crystal	symmetry	case	functional	remark	result
quartz (SiO2)	P3221	pair made of a F interstitial defect and Si-site Zr, charge 0, spin 1/2, about C1 symmetry, nucleus: Zr with 4 O at 1.91 to 2.16 Å and 1 F at 2.07 Å, part of the defect, 2.16 Å from the atom with the most spin	HSE06	-	net spin on the atom (in its Voronoi cell) -0.009 electrons; net s spin on the atom (in its PAW sphere) -0.003 electrons; net d spin on the atom (in its PAW sphere) -0.006 electrons
C occupying one Si site near the interface between (11-20)-oriented 4H-SiC and its SiO2 overlayer	-	site with 1 C and 3 O neighbors in amorphous SiO2, 0.6 Å away from interface 2	HISS	one site in one model; shallow levels aren't counted; involves a charge that breaks a bond of the interface's own; its depth differs with its charge	stable charge with the Fermi level at the VBM of 4H-SiC 2 e; stable charge with the Fermi level at the CBM of 4H-SiC -2 e
In-Ga-Zn oxide (amorphous, 3:2:1 metal atomic ratio)	-	O atom (bonded to 1 In and 2 Ga; 3.09 Å from the defect) at an O vacancy holding one H (charge +1; as H on metal; the missing O was bonded to 2 In, 1 Ga and 1 Zn; nearest metals Ga at 1.9 Å, Zn at 2.1 Å, In at 2.3 Å, In at 2.7 Å and In at 3.2 Å)	r²SCAN	not checked against measurements; a learned potential made the glass; without the cell's charged background, about 0.2 eV higher per unit of positive charge; with the core hole its sign may differ	initial-state O 1s binding-energy shift (relative to its element's mean in the defect-free film) 0.20 eV; initial-state O 1s binding-energy shift (relative to the same atom without the defect) 0.11 eV
monoclinic HfO2	P21/c	Zr on Hf's site next to interstitial N, charge +2, spin 1/2, about C1 symmetry, nucleus: O with 1 N at 1.36 Å and 3 Hf at 2.24 to 2.43 Å, 1.36 Å from the atom with the most spin	PBEsol on HSE06 geometries	-	isotropic ¹⁷O hyperfine coupling a -6.50 MHz; axial ¹⁷O hyperfine coupling b (A∥ = a + 2b) -22.1 MHz; quadrupole coupling eQVzz/h of ¹⁷O -11.0 MHz; net spin on the atom (in its Voronoi cell) 0.124 electrons
P21/c Hf0.75Zr0.25O2 with 6.25% of the cations replaced by Sr, charge-balanced by O vacancies at 3.12% site concentration	-	fully relaxed, single Hf23Zr7Sr2O62 SQS	HSE06 on r2SCAN+rVV10 geometries	not checked against measurements	energy relative to the polar Pca21 phase -42.2 meV per formula unit
H-terminated Si(100)-(2×1) with one H per dimer atom	-	reaction Si-H* + GeBr4 → Si-GeBr3* + HBr (ligand exchange on a hydrogen-ended surface), in-plane supercell area of 1.18 nm²	rev-vdW-DF2//r2SCAN+rVV10	not checked against measurements	activation barrier (from the adsorbed state) 1.37 eV; transition-state energy (relative to the separated reactants) 0.95 eV; reverse barrier (from the adsorbed products) 1.43 eV; overall barrier (largest rise from any state to a later one, desorption included) 1.37 eV
pristine Mo(110) slab	-	band of the umbrella of CH3 bonded to Al (one mode per cell) at the reacting site after the step AlHMe2 → AlMe2* + H*, in-plane cell area of 1.1 nm²	PBEsol	not checked against measurements; the product may have lower forms	infrared intensity (per cell, field normal to the surface) 3.7 km/mol
4H-SiC	P63mc	Re on C's site, 4H polytype, quasi-cubic (k) C site, charge +3, Re relaxed off the site, no free-carrier scattering, 1e20 defects/cm³, 300 K, relaxation-time approximation	r2SCAN + T-matrix and Boltzmann transport	this method missed its lab check on dopants that give free carriers; the defect's scattering is probably a little low	phonon frequency (below which 50% of the heat is carried) 2.1 THz; phonon mean free path (below which 50% of the heat is carried) 820 nm
VSi2	P6222	C at a vacancy trap on the Si sublattice, C coordinated by 5 Si and 5 V, vacancy formation energy included, C from CH4 releasing H2, removed Si referenced to elemental Si	r²SCAN	not checked against measurements	solution energy (without zero-point energy) 4.57 eV; solution energy (with zero-point energy) 3.94 eV
monoclinic ZrO2	-	pair made of Zr-site Y and O-site C, charge +3, on the O site with 3 Zr at 2.05 to 2.16 Å, atom: C with 2 O at 1.30 to 1.33 Å and 2 Zr at 2.45 to 2.62 Å, part of the defect	PBEsol ΔSCF on r2SCAN geometries	such values missed their lab check; less sure, as charge may have moved towards the hole	core-level C 1s binding-energy shift (relative to interstitial C at charge +4) -3.01 eV
near-interface Si dangling bond (3 × N back bonds) with OH added, Si3N4 on polar Al0.25Ga0.75N faces	-	amorphous Si3N4 on Al0.25Ga0.75N(000-1) (N face), interface no. 2, 1.0 Å from the interface into the Si3N4	HISS	one site in one model; shallow levels aren't counted; a lower structure may be missing	stable charge across the gap of Al0.25Ga0.75N 0.00 e
dissociative step O2* → 2 O* on the Rh(211) slab precovered to 1.7 hfac nm⁻²	-	1.78 nm² cell, hfac: hexafluoroacetylacetonate	RPBE//rev-vdW-DF2	not checked against measurements; the layer has a lower arrangement that the search missed; the search may have missed a lower arrangement of the layer	reaction energy (each species adsorbed separately) -2.68 eV
C2H5 adsorbed on Ir(111) precovered with 1.9 (EtCp) per nm²	-	1.61 nm² cell	r2SCAN+rVV10//rev-vdW-DF2	the same calculation in rev-vdW-DF2 missed its lab check on clean surfaces	formation energy (against CH4(g) and H2(g)) 0.85 eV
zinc-blende GaAs	F-43m	Pt on Ga's site, charge -2, spin 1/2, about Cs symmetry, nucleus: As with 1 Pt at 2.42 Å and 3 Ga at 2.43 to 2.44 Å, 2.42 Å from the atom with the most spin	DD-PBE0 on HSE06 geometries	-	net spin on the atom (in its Voronoi cell) 0.162 electrons
SiH3CH3(ad) → SiH2CH3(ad) + H(ad) on NiSi(111) (Ni/Si-terminated) with dmap precoverage 1.9 nm⁻²	-	1.54 nm² cell, dmap: 1-dimethylamino-2-propoxide	rev-vdW-DF2	this method missed its lab check on clean surfaces' barriers; an adsorbed state may be short-lived; the layer has a lower arrangement that the search missed; the saddle has no imaginary mode on a rigid slab; the barrier may be too low, as DFT didn't follow the whole path; the top lies below the separated reactants or products	activation barrier from the adsorbed reactant -0.02 eV
ZrO2 (polar orthorhombic, No. 29) doped with Sr and Nb on 6.25% and 12.5% of the cation sites respectively	-	fully relaxed, single Zr26Nb4Sr2O64 SQS	r²SCAN	not checked against measurements	mean optical permittivity 5.11